MgO [Fm-3m], Sr_{Mg}, 1 in every 27 substituted / HSE06 hybrid DFT / calculated largest spacing between adjacent energy levels near the Fermi level 6.274 eV / calculated highest occupied to lowest unoccupied eigenvalue gap 6.274 eV; vs expt.: undoped MgO (Fm-3m): band gap = 7.77 eV
As2P3Ta5 [P-6m2], S_{P} (site 2 of 2), 1 in every 9 substituted / r2SCAN meta-GGA / N(E) within ~0.4 eV of EF 0.172 states/eV per atom
FePb2Rh4Zn [P4/mmm] / HSE06 hybrid DFT / magnetic moment 0.55 μ_B/atom
SrMg2In9 [P4/mmm], neutral Sr-on-In antisite (site 3 of 4), 24-atom cell / DFT (PBEsol) / N(E) within ~0.4 eV of EF 0.447 states/eV per atom
Al8Mo3 [C2/m], (100) face, film thickness 4.5 Å / r2SCAN+SOC / E_vac − EF 4.04 eV
KNaZnSe2, (001) film, about 8 Å thick (on the ordered crystal's own axes), with S for the outermost Se / DFT (PBEsol) / calculated Eg 2.07 eV
Sc2NO [C2/c], (001) surface, 11.1 Å film / r2SCAN meta-GGA / E_vac − EF 1.60 eV
Al2Pt3ZnZr3 [Amm2], (010) face, film thickness 12.2 Å / r2SCAN meta-GGA / N(E) within ~0.2 eV of EF 0.618 states/eV per atom
N3Sc2Y [P21/m], (100) face, film thickness 11.3 Å / HSE06 hybrid DFT / calculated lowest direct band-gap energy E_dir 1.016 eV
MoSSe [R3m], sheet, layer count 4 / MS1 (remark: doubtful) / me* 0.69 m₀
Hf2TaAu [P4/mmm] / PET-MAD-S 1.6 (machine-learned potential) (remark: doubtful: it relaxed to a cell whose proportions differ from the given one's by over 8%) / incompressibility 134 GPa
Al2As3B [I-4m2], (100) face, film thickness 5.6 Å / DFT (PBEsol) (remark: doubtful) / E_vac − EF 5.09 eV